| Crystal | Symmetry | System | Functional | Remark | Result |
|---|---|---|---|---|---|
| monoclinic ZrO2 | P21/c | Si on Zr's site next to Ti on Zr's site, charge -1, spin 1/2, about C1 symmetry, nucleus: Zr with 7 O at 2.07 to 2.25 Å, 3.37 Å from the atom with the most spin | r2SCAN on HSE06 geometries | hardly checked against measurements for such a metal; the isotropic part is numerically unsure by about 3 MHz; the isotropic part lacks core polarization; in a test radical the isotropic part was over 25% off the all-electron value | ⁹¹Zr Fermi contact term A_iso -3.24 MHz |
| dissociation of adsorbed IrF6 into adsorbed IrF5 and adsorbed F on the Si-terminated (011) surface of IrSi (b < a < c setting) precovered with 7.6 Cl per nm² | - | 1.57 nm² cell | harmonic transition-state theory on RPBE//rev-vdW-DF2 | the barrier may be too high, as the path starts above the reactants' lowest state; the layer rearranges into a higher form than its reference, and a lower one may exist; any barrier to entering the layer is left out; the saddle is mainly another motion than the bond's breaking; may be too fast, as any rise to the separated fragments isn't counted | log10 of the reactive sticking probability at 300 °C, assuming no blocking by the layer -4.0 |
| GaN | - | Sr-for-Ga substitution, charge +1, spin 1, about Cs symmetry, nucleus: Ga with 4 N at 1.93 to 1.95 Å, 4.64 Å from the atom with the most spin, mean of 2 alike | DD-PBE0 on HSE06 geometries | rough, as it's sensitive to the k-mesh; the isotropic part lacks core polarization | isotropic hyperfine parameter a(⁶⁹Ga) -4.70 MHz; anisotropic part (A∥ − a_iso)/2 of the ⁶⁹Ga hyperfine interaction 1.66 MHz |
| Ge | - | substitutional Rh dopant, in its lowest form at each charge | DD-r2SCAN | - | (0/+1) donor level above the valence band 0.31 eV; shift per unit pressure of the (+1/0) defect level measured from the valence band edge, ET − EV -2 meV/GPa; linear pressure coefficient of E_CBM − ε(+1/0) 50 meV/GPa |
| α-In2Se3-type Al2Se2Te monolayer ordered Se-Al-Se-Al-Te upward | - | the polar form is the one with its fourfold metal below, in a form with sixfold metals and the middle anion centred (AbCaB), on its own relaxed lattice | DFT-LDA | not checked against measurements; the gap closes away from the polar form, so it's sensitive to the k-mesh | energy relative to the polar form 136.38 meV per 5-atom cell |
| a-Ga-Zn-O (cation ratio Ga:Zn = 5:1) | - | Ga atom (bonded to 4 O; 2.32 Å from the defect) at an O vacancy with two H 2.7 and 4.2 Å away (charge +2; as one H on metal and a hydroxyl; the missing O was bonded to 3 Ga; the metals nearest to the vacant site are Ga at 2.0 Å, Ga at 2.1 Å, Ga at 2.4 Å, Ga at 2.8 Å and Ga at 3.4 Å) | HSE06 on r2SCAN geometries | such values missed their lab check; a learned potential made the glass | C_Q(⁷¹Ga) -15.3 MHz |
| a-SiO2 with 4.1 F/nm² | - | ligand transfer F* + B(CH3)3 → CH3* + BF(CH3)2, which hands CH3 to a top Si atom (originally bonded to 3 O and 1 F), 1.45 nm² cell | transition-state theory on RPBE//r2SCAN+rVV10 | r2SCAN+rVV10 missed its lab check on barriers; one patch of a glass that a learned potential made; the surface is metastable, as it has a lower form | log10 of the rate per vacant site in s⁻¹ for barrier crossing from the gas phase, 1 Torr and 150 °C -27.6; log10 of the rate per vacant site in s⁻¹ for barrier crossing from the gas phase, 1 Torr and 250 °C -22.4; log10 of the rate per vacant site in s⁻¹ for barrier crossing from the gas phase, 1 Torr and 350 °C -18.8 |
| ordered Hf0.5Zr0.5O2 | Pc, No. 7 | La–Al defect pair (La_Hf–Al_Zr), polar orthorhombic phase, Hf and Zr in alternate (001) planes, charge -2, atom: Hf with 7 O at 1.99 to 2.31 Å, 3.8 Å from the defect | r²SCAN | - | ground-state Bader charge of Hf 2.62 e; defect-induced change in the Bader charge on hafnium -0.04 e |
| unmodified α-Al2O3(0001) surface | - | reaction AlCl3(N2H4)2* + 3 H* (on O) → Al vacancy holding 3 H + AlCl3(N2H4)2(g) at a top Al atom (originally bonded to 3 O), 1.37 nm² cell | r2SCAN+rVV10 | not checked against measurements; a state may be metastable | E_des(etch product) 4.03 eV |
| amorphous indium gallium zinc oxide with an atomic ratio of In:Ga:Zn = 5:1:6 | - | Zn atom (bonded to 5 O; 3.95 Å from the defect) at interstitial H (charge -1; as H on metal; nearest metals In at 1.9 Å, In at 2.1 Å, Zn at 2.7 Å, Zn at 2.9 Å and In at 3.1 Å) | HSE06 on r2SCAN geometries | such values missed their lab check; a learned potential made the glass; usually not the lowest form at this charge; the sign means little, as η is near 1 | C_Q (e²qQ/h) of ⁶⁷Zn 23.0 MHz |
| reaction Co(Me-amd)2(g) + 2 SiH4(g) → CoSi2(s) + C2H4(g) + C2H2(g) + 4 HCN(g) + 8 H2(g) | - | Me-amd: N,N'-dimethylacetamidinate | ωB97M-V with measured sublimation enthalpies and rev-vdW-DF2's formation energy of the solid | this method missed its lab check | ΔH_rxn(298 K) 5.67 eV |
| Cl-exchanged β-Si3N4(10-10) (initially 4.5 NH2 and 4.5 NH per nm², 3.0 NH2 per nm² replaced by Cl) | - | reaction NH2(surface) + 1/2 Cl2(g) → Cl(surface) + 1/2 N2(g) + H2(g), 1.32 nm² cell | HSE06//r2SCAN+rVV10 | not checked against measurements | mean ΔE_rxn from zero up to this coverage -0.10 eV |